Task: estimate the DFT-HSE06 result for AgAuPtY in F222.
Answer: density of states within about 0.4 eV of the Fermi level 0.324 states/eV per atom and highest zone-centre vibration of the computed cell 203.1 cm⁻¹